| Crystal | Symmetry | System | Functional | Remark | Result | expt. |
|---|---|---|---|---|---|---|
| Pt$_{3}$Sn$_{4}$(001) slab | C2/m | d$_{slab}$ = 16.2 Å | HSE | - | calculated E$_{gap}$ 0.0 eV | - |
| Ir2ZnGa | P4/mmm | (110) surface, 6.4 Å film | TM | - | work function φ 5.0 eV | - |
| Mo$_{3}$Se$_{2}$Te$_{6}$W | Cm | neutral $\mathrm{Se_{Te}}$ (site 4 of 6), 24 atoms per supercell, pure elements as reference | rVV10 | - | E$_{f}$ -0.6 eV | - |
| AgScZn$_{2}$(110) slab | F$\bar{4}$3m | d$_{slab}$ = 4.5 Å | HSE03 | - | calculated E$_{gap}$ 0.0 eV | - |
| AuCsPRb | Amm2 | neutral $\mathrm{V_{Au}}$, 32-atom host supercell | SCAN+rVV10 | doubtful: the moment doesn't fit the electron count, so bands are partly filled on this k-mesh | net spin magnetization integrated over the cell 0.791 Bohr magnetons; largest local magnetic moment (spin contribution) 0.121 Bohr magnetons | - |
| NiRu$_{3}$ScY | R3m | - | PBEsol+DMFT | - | largest screened d-shell local moment in the paramagnetic phase 0.137 Bohr magnetons; maximum instantaneous local moment of a d shell 1.536 Bohr magnetons; ratio of the quasiparticle effective mass to the band mass 1.209 | - |
| TiSnNbS6 | Cm | Bi substituting for Sn, 25% Bi | v2-sregTM | - | DOS within ~0.4 eV of E$_{F}$ 0.318 states/eV per atom | - |
| Si3As4 | P-43m | P substituting for As, 1 in 16 | r²SCAN | - | calculated largest E$_{g}$ near the Fermi energy 0.643 eV; calculated electronic gap between occupied and empty levels 0.643 eV | - |
| Mo$_{6}$Nb$_{3}$W(010) slab | P2$_{1}$/m | d$_{slab}$ = 9.0 Å | GGA-PBEsol | - | DOS within ~0.2 eV of E$_{F}$ 0.803 states/eV per atom | - |
| LaPd2Sb2 | P4/nmm | (100) surface, 7.0 Å film | MACE-MPA-0 (machine-learned potential) | - | surface energy per unit area 0.7 J/m² | - |
| ordered In$_{0.75}$Ga$_{0.25}$Se | Cm | ultrathin sheet, 2L | HISS+SOC | doubtful | IP 6.2 eV | - |
| Cs2AgBiCl6 double perovskite | Fm-3m | Pb substituting for Ag, 1 in 4 | GGA-PBEsol | - | calculated largest E$_{g}$ near the Fermi energy 1.567 eV; calculated electronic gap between occupied and empty levels 0.000 eV | undoped Cs2AgBiCl6 (elpasolite (double perovskite), Fm-3m): band gap = 2.77 eV (powder, indirect) |